* monoclinic LiMnTiO₄ (C2/c): r²SCAN+U maximum magnetic moment on an individual atom 3.30 Bohr magnetons, magnetisation μ_0M 0.00 T, FM stabilisation energy against the most favourable competing order -16 meV per magnetic atom
* CaCu5-type SrCu5 (P6/mmm), (30-31) surface: r²SCAN+rVV10 WF 3.5 eV